DFT results

At the PET-OMat-S+D3(BJ) (machine-learned potential) level, AlGaSSeTe [Pc, No. 7] (+1.12% shear, axes [100] and [010]) shows an energy difference ΔE with respect to the unstrained lattice of 0.258 meV/atom and a shear stress component of 0.258 GPa.
At the PET-MAD-S 1.6 (machine-learned potential) level, zinc telluride (ZnTe) [P6422, No. 181] (under biaxial strain of -3.6% in the (11-20) plane, other dimensions fixed) shows an energy difference ΔE with respect to the unstrained lattice of 29.64 meV/atom and an average in-plane normal stress (+ tensile, − compressive) of -5.485 GPa.
According to PET-OMat-S+D3(BJ) (machine-learned potential), Ga2SeS [R3m] (-1% biaxial strain in the (0001) plane) has an energy difference ΔE with respect to the unstrained lattice of 1.871 meV/atom and an average in-plane normal stress (+ tensile, − compressive) of -1.351 GPa.
At the MACE-MPA-0 (machine-learned potential) level, orthorhombic bismuth triselenide [Pnma, No. 62] (under biaxial strain of +1.5% in the (001) plane, other dimensions fixed) shows an energy difference ΔE with respect to the unstrained lattice of 2.361 meV/atom and an average in-plane normal stress (+ tensile, − compressive) of 0.797 GPa.
At the PET-OMAD-S (machine-learned potential) level, HfGe2 [Cmcm] (+3% uniaxial strain along [100], other dimensions held) shows an energy difference ΔE with respect to the unstrained lattice of 8.820 meV/atom and a longitudinal stress in uniaxial tension (+) or compression (−) of 5.247 GPa.
According to PBEsol, Ag5Cu [Cmmm, No. 65] ((001) biaxial strain, ε = -1.5%) has an energy difference ΔE with respect to the unstrained lattice of 2.957 meV/atom and an average in-plane normal stress (+ tensile, − compressive) of -1.777 GPa.
According to PBEsol, cubic perovskite strontium metasilicate ((001) biaxial strain, ε = -0.5%) has an energy difference ΔE with respect to the unstrained lattice of 0.656 meV/atom and an average in-plane normal stress (+ tensile, − compressive) of -1.848 GPa.
At the EAM (force field) level, Pt4Cu3Al [I4/mmm] (-2% biaxial strain in the (001) plane) (remark: doubtful: it relaxed to a cell whose proportions differ from the given one's by over 8%) shows an energy difference ΔE with respect to the unstrained lattice of 5.418 meV/atom and an average in-plane normal stress (+ tensile, − compressive) of -3.335 GPa.
At the r2SCAN+D3(BJ) level, BiSe3Sn [R-3, No. 148] (under biaxial strain of +1.6% in the (0001) plane, other dimensions fixed) shows an energy difference ΔE with respect to the unstrained lattice of 4.261 meV/atom and an average in-plane normal stress (+ tensile, − compressive) of 1.467 GPa.
At the PET-OMat-S (machine-learned potential) level, delafossite CuInO2 [R-3m] (+4.5% shear strain between [1-100] and [11-20]) shows an energy difference ΔE with respect to the unstrained lattice of 4.469 meV/atom and a shear stress component of 2.204 GPa.
According to PBEsol, lanthanum lutetium oxide (LaLuO3) [P3m1, No. 156] ((11-20) biaxial strain, ε = +1.6%) has an energy difference ΔE with respect to the unstrained lattice of 2.973 meV/atom and an average in-plane normal stress (+ tensile, − compressive) of 2.236 GPa.
At the PBEsol level, Ca2TeF2 [P-3m1] (-1.5% biaxial strain in the (11-20) plane) shows an energy difference ΔE with respect to the unstrained lattice of 2.992 meV/atom and an average in-plane normal stress (+ tensile, − compressive) of -1.595 GPa.
According to PET-MAD-S 1.6+D3(BJ) (machine-learned potential), CHN5O3 [Cc, No. 9] (uniaxially strained by -0.8% along [001]) has an energy difference ΔE with respect to the unstrained lattice of 0.030 meV/atom and a longitudinal stress in uniaxial tension (+) or compression (−) of -0.112 GPa.
At the rigid-ion Morse (force field) level, Zn2SiO4 [I-42d] (-2% uniaxial strain along [001]) shows an energy difference ΔE with respect to the unstrained lattice of 1.040 meV/atom and a longitudinal stress in uniaxial tension (+) or compression (−) of -1.492 GPa.
At the PET-OMat-S (machine-learned potential) level, NaNbS2 [P-6m2, No. 187] ((0001) biaxial strain, ε = -2%) shows an energy difference ΔE with respect to the unstrained lattice of 8.565 meV/atom and an average in-plane normal stress (+ tensile, − compressive) of -3.890 GPa.
According to r2SCAN, F6NaRh [R-3, No. 148] ((0001) biaxial strain, ε = +0.5%) (remark: doubtful: the cell may not be fully relaxed) has an energy difference ΔE with respect to the unstrained lattice of -0.121 meV/atom.
According to EAM (force field), Co3Ni3W2 [R32, No. 155] ((0001) biaxial strain, ε = +2.25%) has an energy difference ΔE with respect to the unstrained lattice of 10.69 meV/atom and an average in-plane normal stress (+ tensile, − compressive) of 5.919 GPa.
At the PET-MAD-S 1.6 (machine-learned potential) level, anti-Ruddlesden–Popper As2Ca4O [I4/mmm, No. 139] ((100) biaxial strain, ε = -1.5%) shows an energy difference ΔE with respect to the unstrained lattice of 4.832 meV/atom and an average in-plane normal stress (+ tensile, − compressive) of -2.367 GPa.
According to MACE-MPA-0 (machine-learned potential), Co3Mn [P63/mmc, No. 194] ((0001) biaxial strain, ε = +2%) has an energy difference ΔE with respect to the unstrained lattice of 7.834 meV/atom and an average in-plane normal stress (+ tensile, − compressive) of 5.428 GPa.
According to r2SCAN, Ba3Nb2O9Sr [P63/mmc, No. 194] ((0001) biaxial strain, ε = +1%) has an energy difference ΔE with respect to the unstrained lattice of 1.530 meV/atom and an average in-plane normal stress (+ tensile, − compressive) of 1.721 GPa.
According to PET-OMAD-S (machine-learned potential), Se3Sn2Sr [Immm, No. 71] (uniaxially strained by +1.2% along [010]) has an energy difference ΔE with respect to the unstrained lattice of 1.407 meV/atom and a longitudinal stress in uniaxial tension (+) or compression (−) of 1.331 GPa.
According to rev-vdW-DF2, Ac4GeI4Si [P2/m, No. 10] ((001) biaxial strain, ε = -1.2%) has an energy difference ΔE with respect to the unstrained lattice of 2.233 meV/atom and an average in-plane normal stress (+ tensile, − compressive) of -0.730 GPa.
At the MACE-MPA-0 (machine-learned potential) level, CrMo5 [C2/m, No. 12] (uniaxially strained by +1% along [010]) shows an energy difference ΔE with respect to the unstrained lattice of 1.816 meV/atom and a longitudinal stress in uniaxial tension (+) or compression (−) of 3.849 GPa.
At the PBEsol level, stannite CZGeSe ((110) biaxial strain, ε = +0.75%) shows an energy difference ΔE with respect to the unstrained lattice of 0.874 meV/atom and an average in-plane normal stress (+ tensile, − compressive) of 0.880 GPa.
At the SevenNet-0 (machine-learned potential) level, Cu4MgP2 [R-3m, No. 166] (uniaxially strained by -1% along [11-20]) shows an energy difference ΔE with respect to the unstrained lattice of 0.042 meV/atom and a longitudinal stress in uniaxial tension (+) or compression (−) of 0.019 GPa.
At the PET-OMAD-S (machine-learned potential) level, In6O12W [R-3, No. 148] (uniaxially strained by +2.4% along [0001]) shows an energy difference ΔE with respect to the unstrained lattice of 3.995 meV/atom and a longitudinal stress in uniaxial tension (+) or compression (−) of 4.221 GPa.
At the MACE-MPA-0 (machine-learned potential) level, AgAl4IrSc2 [Amm2, No. 38] ((010) biaxial strain, ε = -1%) shows an energy difference ΔE with respect to the unstrained lattice of 1.861 meV/atom and an average in-plane normal stress (+ tensile, − compressive) of -1.733 GPa.
At the PET-OMat-S (machine-learned potential) level, C2Cr4GaNi [P-6m2, No. 187] (uniaxially strained by +1.5% along [11-20]) shows an energy difference ΔE with respect to the unstrained lattice of 2.006 meV/atom and a longitudinal stress in uniaxial tension (+) or compression (−) of 3.933 GPa.
At the LDA level, HgMg2S2Te [P3m1, No. 156] (uniaxially strained by +0.5% along [0001]) shows an energy difference ΔE with respect to the unstrained lattice of 0.113 meV/atom and a longitudinal stress in uniaxial tension (+) or compression (−) of 0.275 GPa.
At the PET-OMat-S (machine-learned potential) level, Mg2NiAl [P63/mmc] (+0.75% uniaxial strain along [1-100]) shows an energy difference ΔE with respect to the unstrained lattice of 0.297 meV/atom and a longitudinal stress in uniaxial tension (+) or compression (−) of 0.736 GPa.
At the r2SCAN+D3(BJ) level, C3H5N9 [P-1, No. 2] (under biaxial strain of +3% in the (001) plane, other dimensions fixed) shows an energy difference ΔE with respect to the unstrained lattice of 2.715 meV/atom and an average in-plane normal stress (+ tensile, − compressive) of 1.373 GPa.
At the rigid-ion Morse (force field) level, Sn3GeO8 [Pmmm] (+1% biaxial strain in the (010) plane) shows an energy difference ΔE with respect to the unstrained lattice of 3.393 meV/atom and an average in-plane normal stress (+ tensile, − compressive) of 4.728 GPa.